Calculated properties

transition state for B diffusion into Mo(110), 1.8 × 10¹⁴ B atoms/cm², between the preferred subsurface site in the top 2.15 Å and the preferred site 2.15–4.3 Å deep by rev-vdW-DF2 => frequency ν of the softer of the two B vibrations perpendicular to the diffusion path, host held fixed 234 cm⁻¹, B vibrational frequency (higher of two transverse modes, frozen lattice) 649 cm⁻¹
B adsorbed on Co/Si-terminated CoSi(100), boron coverage of 1.3 nm⁻², most stable position by rev-vdW-DF2 (remark: run without spin, though it may be magnetic) => vibrational wavenumber of B in the frozen host (lowest of its three modes) 412 cm⁻¹, ν_mid(B) (middle of 3 modes, fixed host) 490 cm⁻¹, wavenumber ν̃ of the highest of three localised boron vibrations in a static lattice 764 cm⁻¹
interstitial B in the subsurface of Al/Sc-terminated Al3Sc(111), B: 1.1 at./nm², strongest-binding site ≤ 2.15 Å deep by rev-vdW-DF2 (remark: a host atom moved far off its site) => vibrational wavenumber of B in the frozen host (lowest of its three modes) 270 cm⁻¹, ν_mid(B) (middle of 3 modes, fixed host) 274 cm⁻¹, wavenumber ν̃ of the highest of three localised boron vibrations in a static lattice 518 cm⁻¹
interstitial B in the subsurface of Ni/Si-terminated NiSi(111), axes b < a < c, 1.3 B atoms/nm², most stable site 2.15 to 4.3 Å deep by rev-vdW-DF2 => vibrational wavenumber of B in the frozen host (lowest of its three modes) 359 cm⁻¹, ν_mid(B) (middle of 3 modes, fixed host) 470 cm⁻¹, wavenumber ν̃ of the highest of three localised boron vibrations in a static lattice 513 cm⁻¹
subsurface boron occupying an interstitial position in Cu(111), B: 2.0 at./nm², strongest-binding site ≤ 2.15 Å deep by rev-vdW-DF2 => vibrational wavenumber of B in the frozen host (lowest of its three modes) 452 cm⁻¹, ν_mid(B) (middle of 3 modes, fixed host) 474 cm⁻¹, wavenumber ν̃ of the highest of three localised boron vibrations in a static lattice 597 cm⁻¹
saddle point for B migration into the Al-terminated (110) surface of Al3Ta, 1.4 B/nm², most stable surface site ↔ most stable subsurface site within the top 2.15 Å by rev-vdW-DF2 (remark: the saddle leads to a state with a displaced host atom) => frequency ν of the softer of the two B vibrations perpendicular to the diffusion path, host held fixed 470 cm⁻¹, B vibrational frequency (higher of two transverse modes, frozen lattice) 552 cm⁻¹
transition state for B diffusion into Rh(111), 1.8 × 10¹⁴ B atoms/cm², between the preferred subsurface site in the top 2.15 Å and the preferred site 2.15–4.3 Å deep by rev-vdW-DF2 => frequency ν of the softer of the two B vibrations perpendicular to the diffusion path, host held fixed 827 cm⁻¹, B vibrational frequency (higher of two transverse modes, frozen lattice) 829 cm⁻¹